Simulation summary

- potassium indium plutonium oxide K2InPu3O12 in No. 5: r²SCAN mean atomic volume 18.2 Å3/atom
- K3GdCl6 in R-3: r2SCAN+rVV10 mean atomic volume 32.2 Å3/atom
- Y-Rh-Ga compound Y11Rh4Ga9 in No. 65: r²SCAN mean atomic volume 21.7 Å3/atom
- Sr-Pd-Zn-Sn compound SrPdZn2Sn in No. 44: r²SCAN mean atomic volume 22.0 Å3/atom